DFT results

Formula	Symmetry	Case	Functional	Defect's formation energy in mid-gap, under the growth that favours it [eV]
cinnabar-type mercuric telluride	-	hydrogen interstitial defect	the study of a defect (r2SCAN, against HSE06's band edges)	1.48
orthorhombic Zn2NH3Se2	#31	arsenic at the selenium position	the study of a defect (r2SCAN+rVV10, against HSE06's band edges, with one trapped carrier's self-interaction removed)	0.45
tetragonal Zn2CdMgS4	#82	phosphorus at the sulfur position	the study of a defect (r2SCAN+rVV10, against HSE06's band edges, with one trapped carrier's self-interaction removed)	1.23
monoclinic Ir2Nd2BaH12Te	#12	calcium at the neodymium position	the study of a defect (r2SCAN, against HSE06's band edges)	0.84
6H-boron nitride	-	carbon at the nitrogen position	the study of a defect (r2SCAN+rVV10, against HSE06's band edges, with one trapped carrier's self-interaction removed)	0.25
As4S3	R3m	P on S's site	the study of a defect (r2SCAN+rVV10, against HSE06's band edges)	1.23
rhombohedral ZnScPO	#166	hydrogen interstitial defect	the study of a defect (r2SCAN, against HSE06's band edges)	0.80
monoclinic YLiS2	#12	phosphorus at the sulfur position	the study of a defect (r2SCAN+rVV10, against HSE06's band edges)	0.63
olivine-type beryllium aluminum oxide	-	hydrogen interstitial defect	the study of a defect (r2SCAN, against HSE06's band edges)	2.50
monoclinic Al2Hg3Mg2Li2S9	#8	phosphorus at the sulfur position	the study of a defect (r2SCAN+rVV10, against HSE06's band edges, with one trapped carrier's self-interaction removed)	2.25
Mg3Te2I2	R-3m	interstitial H	the study of a defect (r2SCAN+rVV10, against HSE06's band edges, with one trapped carrier's self-interaction removed)	1.97